Ta2O4ICl (C2/m) by r²SCAN+rVV10 => mass density 6.82 g/cm^3, formation energy with respect to competing phases 4 meV atom⁻¹, cohesive energy per atom 6.38 eV per atom
RuPS (P21/c) by DFT-r2SCAN => mass density 5.97 g/cm^3, cohesive energy per atom 4.99 eV per atom; vs experiment: density 6.04 g/cm³ (arsenopyrite type, 298 K, X-ray density)
Gd2BeO4 (Pnma) by DFT-r2SCAN => E_f -3.41 eV per atom
ZrNiAl (P-62m) by DFT-r2SCAN => net spin moment 0.00 μB per atom